First-principles data

According to LAK on r2SCAN geometries, an O atom (neighbours Ga at 1.86 Å (which has 4 O), Ga at 1.98 Å (5 O), Zn at 2.02 Å (3 O); 2.98 Å from the defect) at an O vacancy holding one H (charge 0; as H on metal; the missing O was bonded to 1 Ga and 3 Zn; nearest metals Ga at 2.0 Å, Zn at 2.0 Å, Zn at 2.3 Å, Zn at 2.4 Å and Ga at 3.6 Å) in Ga-Zn-O in the amorphous phase (Ga:Zn at. ratio 1:2) (remark: not checked against measurements; a learned potential made the glass; this form is never the stable one in HSE06) has an A_iso(¹⁷O) of -53.5 MHz, a principal ¹⁷O HFCC (smallest in magnitude) of -43.6 MHz, an intermediate-magnitude ¹⁷O A-tensor principal component of -44.0 MHz and a largest-magnitude principal component of the oxygen-17 hyperfine interaction of -72.7 MHz.